formula  case  method  remark  result
CHCOH on Al/Ru-terminated RuAl(110)  -  rev-vdW-DF2  this method missed its lab check on binding energies  harmonic ΔG_ads at 200 °C, 10 Pa -2.04 eV; harmonic ΔG_ads at 300 °C, 10 Pa -1.76 eV; harmonic ΔG_ads at 400 °C, 10 Pa -1.48 eV
diamond-cubic Ge  point defect Mnᵢ, at the measured lattice, charge +2, spin 5/2, about Td symmetry, nucleus: Mn with 10 Ge at 2.57 to 2.88 Å, part of the defect and with the most spin  r2SCAN on HSE06 geometries  transition-metal guests' couplings missed their lab check; the orbital term is left out, and may be large  isotropic ⁵⁵Mn HFC a_iso -41.2 MHz; uniaxial hyperfine parameter b of manganese-55 (defined by A∥ = a + 2b) 0.00 MHz
InAlP2 (P-4m2) with Cd on 6.25% of the In sites (6.8×10²⁰ cm⁻³)  ordered alloy, periodic array of neutral dopants, at the undoped r2SCAN lattice, no spin-orbit coupling  r²SCAN  the same calculation in HSE06 missed its lab check  optical m* (undoped host, RBA, same hole density p) 0.661 mₑ; bare plasma frequency ω_p of the pristine host under rigid-band p-type doping to the same carrier density 1.19 eV
baddeleyite (ZrO₂)  Ti_{Zr}-N_{O}, charge 0, spin 1/2, on the O site with 3 Zr at a mean 2.09 Å, about C1 symmetry, nucleus: Zr with 6 O at 2.03 to 2.28 Å and 1 N at 2.24 Å, 2.24 Å from the atom with the most spin  PBEsol on HSE06 geometries  hardly checked against measurements for such a metal; this charge is never the stable one; the isotropic part lacks core polarization  Zr-91 spin-dipolar hyperfine constant A_dip (A∥ = A_iso + 2A_dip) -0.35 MHz